ZrCr2N3 in Immm by SevenNet-l3i5 (machine-learned potential) -> V/N 10.1 Å3/atom
MnSe in P63/mmc by PW91 -> largest local magnetic moment (spin contribution) 3.787 μB
trigonal Nb$_2$C in P$\bar{3}$m1, #164, under biaxial strain of +0.8% in the (0001) plane by PBEsol -> relative change in the (0001) interplanar spacing -0.505 %
trigonal InGa$_4$AlN$_6$ in P3m1, #156 by PBEsol -> a-axis length 3.223 angstrom, cell parameter along the c axis 15.82 angstrom, D$_{calc}$ 5.887 g/cm3, mean nearest-neighbour distance 1.948 angstrom
orthorhombic HfNb$_2$VO$_8$ in Cmmm, #65 by PBEsol (remark: doubtful: the average over energy may be far from the value at the Fermi level itself, and can even change the other way) -> density of states N(E) averaged over approximately E$_F$ ± 0.4 eV 0.404 states/eV per atom
Hf2Pd in I4/mmm by PET-MAD-S 1.6 (machine-learned potential) -> formation enthalpy -0.51 eV/atom
orthorhombic Rb$_4$AgCl$_5$ in Immm, #71 by PBE -> D$_{calc}$ 3.078 g/cm3, mean nearest-neighbour distance 3.126 angstrom, a-axis length 4.483 angstrom, lattice parameter b 6.592 angstrom, cell parameter along the c axis 22.89 angstrom, mean bond length between the Rb site and its 6 nearest neighbours 3.300 angstrom
monoclinic Sb$_2$AlGaN$_4$ in Pm, #6 by PBE -> D$_{calc}$ 5.471 g/cm3, mean nearest-neighbour distance 1.972 angstrom, a-axis length 5.633 angstrom, lattice parameter b 3.257 angstrom, cell parameter along the c axis 13.17 angstrom, conventional unit cell angle β 95.56 °
C14 TaCr$_2$ by r2SCAN -> density of states N(E) averaged over approximately E$_F$ ± 0.4 eV 0.843 states/eV per atom
tetragonal SnGa$_2$Te$_4$ in I$\bar{4}$m2, #119, under an applied pressure of 4 GPa by PBE -> calculated E$_g$ 0.00 eV
cubic WNiAl$_2$ in Fm$\bar{3}$m, #225, constrained to the NbNiAl$_2$ lattice by r2SCAN -> density of states N(E) averaged over approximately E$_F$ ± 0.2 eV 0.803 states/eV per atom, Fermi-surface average of v$_F$ 3.833 10⁵ m/s, largest local magnetic moment (spin contribution) 0.000 μB
tetragonal CuGeO$_2$ in P4/nmm, #129, constrained to the SnGeO$_2$ lattice by LDA -> density of states N(E) averaged over approximately E$_F$ ± 0.2 eV 0.254 states/eV per atom